InPS4 (space group I-4)
functional: r2SCAN+rVV10
volumetric mass density: 3.16 g/cm³
energy above the convex hull of competing phases: 1 meV/atom
cohesive energy (E_coh): 3.57 eV atom⁻¹
experiment: density 3.16 g/cm³ (tetragonal)

intermetallic ThAuSn (space group P3m1)
functional: r2SCAN
volumetric mass density: 11.66 g/cm³
energy above the convex hull of competing phases: 14 meV/atom
cohesive energy (E_coh): 4.94 eV atom⁻¹
electronic density of states at the Fermi level N(EF): 0.57 per eV per atom

Cs2TeI4 (space group P4/mmm)
functional: r2SCAN+rVV10
volumetric mass density: 4.19 g/cm³
energy above the convex hull of competing phases: 53 meV/atom
cohesive energy (E_coh): 2.49 eV atom⁻¹

magnesium zinc tungsten nitride (Mg2ZnWN4) (space group Pmn21)
functional: r2SCAN
volumetric mass density: 5.82 g/cm³
cohesive energy (E_coh): 4.86 eV atom⁻¹

strontium bismuth tantalum oxide (Sr2BiTaO6) (space group C2/m)
functional: r2SCAN
volumetric mass density: 7.43 g/cm³
energy above the convex hull of competing phases: 46 meV/atom
cohesive energy (E_coh): 5.84 eV atom⁻¹

lithium nickel germanide (Li2NiGe3) (space group P63/mmc)
functional: r2SCAN
volumetric mass density: 5.24 g/cm³
energy above the convex hull of competing phases: 48 meV/atom
cohesive energy (E_coh): 3.48 eV atom⁻¹
electronic density of states at the Fermi level N(EF): 0.19 per eV per atom

palladium platinum indium phosphide (Pd4PtInP) (space group P4/mmm)
functional: r2SCAN
volumetric mass density: 11.68 g/cm³
energy above the convex hull of competing phases: -1 meV/atom
cohesive energy (E_coh): 4.57 eV atom⁻¹
electronic density of states at the Fermi level N(EF): 0.16 per eV per atom

CaYH3F (space group R3m)
functional: r2SCAN
volumetric mass density: 3.31 g/cm³
energy above the convex hull of competing phases: 84 meV/atom
cohesive energy (E_coh): 3.89 eV atom⁻¹
electronic density of states at the Fermi level N(EF): 0.21 per eV per atom

CaBiO2Br (space group P21/m)
functional: r2SCAN+rVV10
volumetric mass density: 5.80 g/cm³
energy above the convex hull of competing phases: 22 meV/atom
cohesive energy (E_coh): 4.53 eV atom⁻¹

indium fluoride (InF3) (space group R-3c)
functional: r2SCAN
volumetric mass density: 4.82 g/cm³
energy above the convex hull of competing phases: -919 meV/atom
cohesive energy (E_coh): 4.06 eV atom⁻¹
experiment: density 4.39 g/cm³ (hexagonal, 298 K), cohesive energy 4.31 eV per atom (heats of formation)

intermetallic Ir3ZnAl2 (space group P4/mmm)
functional: r2SCAN
volumetric mass density: 14.37 g/cm³
energy above the convex hull of competing phases: -3 meV/atom
cohesive energy (E_coh): 5.82 eV atom⁻¹
electronic density of states at the Fermi level N(EF): 0.17 per eV per atom

intermetallic ThCoBi (space group F-43m)
functional: r2SCAN
volumetric mass density: 11.56 g/cm³
energy above the convex hull of competing phases: 61 meV/atom
cohesive energy (E_coh): 4.76 eV atom⁻¹

BaAuH (space group Cmcm)
functional: r2SCAN
volumetric mass density: 7.87 g/cm³
cohesive energy (E_coh): 3.27 eV atom⁻¹
electronic density of states at the Fermi level N(EF): 0.066 per eV per atom

KZnAuCl4 (space group C2)
functional: r2SCAN+rVV10
volumetric mass density: 3.95 g/cm³
cohesive energy (E_coh): 3.00 eV atom⁻¹

scheelite-type ThGeO4
functional: r2SCAN+rVV10
volumetric mass density: 8.05 g/cm³
energy above the convex hull of competing phases: 1 meV/atom
cohesive energy (E_coh): 6.71 eV atom⁻¹
experiment: density 8.05 g/cm³ (scheelite (α), X-ray density)

sodium zinc gallium telluride (NaZn2GaTe4) (space group I-42m)
functional: r2SCAN+rVV10
volumetric mass density: 4.96 g/cm³
energy above the convex hull of competing phases: 59 meV/atom
cohesive energy (E_coh): 2.75 eV atom⁻¹

alpha-PbO2
functional: r2SCAN
volumetric mass density: 9.66 g/cm³
energy above the convex hull of competing phases: -44 meV/atom
cohesive energy (E_coh): 3.80 eV atom⁻¹
electronic density of states at the Fermi level N(EF): 0.02 per eV per atom
experiment: density 9.8 g/cm³ (α, columbite, X-ray density); PbO2 (P42/mnm): cohesive energy 970.7 kJ/mol, or 3.354 eV per atom (298 K)

SrRh2GeSi (space group I4mm)
functional: PBEsol
volumetric mass density: 7.28 g/cm³
electronic density of states at the Fermi level N(EF): 0.29 per eV per atom

KICl4 (space group I4/mcm)
functional: r2SCAN
volumetric mass density: 2.66 g/cm³
energy above the convex hull of competing phases: -59 meV/atom
cohesive energy (E_coh): 2.21 eV atom⁻¹

MgH2 (space group Pbcn)
functional: r2SCAN+rVV10
volumetric mass density: 1.47 g/cm³
energy above the convex hull of competing phases: 22 meV/atom
cohesive energy (E_coh): 2.42 eV atom⁻¹
experiment: MgH2 (P42/mnm): cohesive energy 2.27 eV per atom; MgH2 (TiO2 type, P42/mnm): density 1.42 g/cm³

Hf4C3F2 (space group P-3m1)
functional: r2SCAN+rVV10
volumetric mass density: 11.27 g/cm³
energy above the convex hull of competing phases: 74 meV/atom
cohesive energy (E_coh): 7.59 eV atom⁻¹
electronic density of states at the Fermi level N(EF): 0.17 per eV per atom

MnSiP (space group C2/m)
functional: r2SCAN
volumetric mass density: 5.22 g/cm³
energy above the convex hull of competing phases: 77 meV/atom
cohesive energy (E_coh): 4.05 eV atom⁻¹

SrPb2F6 (space group I4/mmm)
functional: r2SCAN
volumetric mass density: 6.71 g/cm³
energy above the convex hull of competing phases: 0 meV/atom
cohesive energy (E_coh): 4.53 eV atom⁻¹

Nb4SiTe4 (space group Pbam)
functional: r2SCAN
volumetric mass density: 5.99 g/cm³
energy above the convex hull of competing phases: -122 meV/atom
cohesive energy (E_coh): 5.11 eV atom⁻¹
electronic density of states at the Fermi level N(EF): 0.13 per eV per atom

scandium hafnium rhenium carbide (ScHfReC3) (space group P-6m2)
functional: r2SCAN
volumetric mass density: 10.85 g/cm³
energy above the convex hull of competing phases: 122 meV/atom
cohesive energy (E_coh): 7.33 eV atom⁻¹
electronic density of states at the Fermi level N(EF): 0.07 per eV per atom

silver scandium indium fluoride (Ag2ScInF12) (space group P-1)
functional: r2SCAN+rVV10
volumetric mass density: 4.57 g/cm³
energy above the convex hull of competing phases: 15 meV/atom
cohesive energy (E_coh): 3.84 eV atom⁻¹

rubidium iodide (RbI2) (space group P-1)
functional: rev-vdW-DF2
volumetric mass density: 4.01 g/cm³
energy above the convex hull of competing phases: 53 meV/atom

MgRh2Sn (space group Fm-3m)
functional: r2SCAN
volumetric mass density: 9.34 g/cm³
energy above the convex hull of competing phases: -48 meV/atom
cohesive energy (E_coh): 4.63 eV atom⁻¹
electronic density of states at the Fermi level N(EF): 0.40 per eV per atom

Na2Sr(CO3)2 (space group R-3)
functional: r2SCAN
volumetric mass density: 2.98 g/cm³
energy above the convex hull of competing phases: 37 meV/atom
cohesive energy (E_coh): 5.40 eV atom⁻¹

strontium copper arsenide (SrCu2As2) (space group I4/mmm)
functional: r2SCAN
volumetric mass density: 6.39 g/cm³
cohesive energy (E_coh): 3.66 eV atom⁻¹
electronic density of states at the Fermi level N(EF): 0.325 per eV per atom

LuInGa2 (space group P4/mmm)
functional: r2SCAN
volumetric mass density: 8.91 g/cm³
energy above the convex hull of competing phases: 32 meV/atom
cohesive energy (E_coh): 3.55 eV atom⁻¹
electronic density of states at the Fermi level N(EF): 0.36 per eV per atom

intermetallic CaInSn2 (space group P4/mmm)
functional: r2SCAN
volumetric mass density: 6.19 g/cm³
energy above the convex hull of competing phases: 47 meV/atom
cohesive energy (E_coh): 3.13 eV atom⁻¹
electronic density of states at the Fermi level N(EF): 0.43 per eV per atom